Simulation summary

amorphous InGaZnO4 (cooled at 3 K/ps), O atom (bonded to 2 In and 2 Zn; 3.26 Å from the defect) at an O vacancy (charge +2; the missing O was bonded to 2 Ga and 2 Zn; nearest metals Ga at 2.1 Å, Zn at 2.2 Å, Zn at 2.3 Å, Ga at 2.3 Å and In at 3.4 Å)
functional: LAK on r2SCAN geometries
remark: such values missed their lab check; a learned potential made the glass; the sign means little, as η is near 1
¹⁷O quadrupolar coupling constant C_Q: 2.03 MHz